DFT results

r²SCAN run on Rh4ZnSi2 (C2/m), (100) surface finished: E_surf = 1.63 J/m^2
r²SCAN run on CsSrSiO3(OH) (P21, monoclinic), (10-1) surface plane finished: E_surf = 0.09 J/m^2
r²SCAN run on CaMnO3 (Pnma), (001) surface finished: E_surf = 1.36 J/m^2
r²SCAN run on Th2CI3 (C2/m), (10-1) surface finished: E_surf = 0.06 J/m^2
r2SCAN+rVV10 run on Ag2SO3(012) slab (P21/c, monoclinic) finished: E_surf = 0.55 J/m^2
r2SCAN+rVV10 run on Y5Sb4S(001) slab (I4/m, tetragonal) finished: E_surf = 0.70 J/m^2
r2SCAN+rVV10 run on Ba2Bi3(010) slab (Immm, orthorhombic) finished: E_surf = 0.54 J/m^2
r2SCAN+rVV10 run on Ag2PbCdTe3S(130) slab (Cm, monoclinic) finished: E_surf = 0.35 J/m^2
r²SCAN run on YMoN2(31-1) slab (C2/m, monoclinic) finished: E_surf = 1.08 J/m^2
r²SCAN run on Sr2CuMnO3S(001) slab (P4/nmm, tetragonal) finished: E_surf = 0.80 J/m^2
r²SCAN run on Nb3Re2C (P4132), (210) surface finished: E_surf = 2.77 J/m^2
r²SCAN run on Ag5SbS4(001) slab (Cc, monoclinic) finished: E_surf = 0.33 J/m^2
r2SCAN+rVV10 run on LaGeBi(010) slab (Cmcm, orthorhombic) finished: E_surf = 0.92 J/m^2
r²SCAN run on Y3ScO6 (R-3), (0001) surface finished: E_surf = 1.42 J/m^2
r2SCAN+rVV10 run on HoPtSb(111) slab (F-43m, cubic) (remark: may be polar) finished: E_surf = 1.73 J/m^2
r²SCAN run on Y3Sb5O12(411) slab (I-43m, cubic) (remark: perhaps lowered by a distortion) finished: E_surf = 0.93 J/m^2